DFT results

## LaAu3C3 (space group P3m1)
r2SCAN results
volume per atom: 17.6 Å³/atom